Simulation summary

Calculations on F-43m InAs containing 2.8×10²⁰ cm⁻³ of Ge_As defects (1.56% of As sites) (neutral dopants in a periodic supercell, undoped r2SCAN+rVV10 lattice parameters) with r2SCAN meta-GGA (remark: not checked against measurements) yield a mean Δa/a0 (free cell) of 0.008 %, a dopant lattice expansion coefficient β = (Δa/a)/N of 0.30 Å³ and a calculated lattice-strain component of ΔEg upon doping of -0.001 eV.
Calculations on 3C-SiC (space group F-43m) with 0.926% of the Si atoms replaced by B (4.5×10²⁰ cm⁻³) (host at its undoped r2SCAN lattice constants, with an ordered array of neutral impurities) with r2SCAN meta-GGA (remark: not checked against measurements) yield a mean Δa/a0 (free cell) of -0.093 %, a dopant lattice expansion coefficient β = (Δa/a)/N of -2.08 Å³ and a calculated lattice-strain component of ΔEg upon doping of -0.002 eV.